Computed values

RuCrBa2O6 (P-6m2, #187) by r2SCAN => volume 13 Å³/atom
In2Si (C2/m, #12), spin polarization neglected by r2SCAN => volume 25 Å³/atom
InGaGe2Te (C2221) by r2SCAN+rVV10 => volume 28 Å³/atom
NiCuYS4 (Pm, #6) by r2SCAN+rVV10 => volume 18 Å³/atom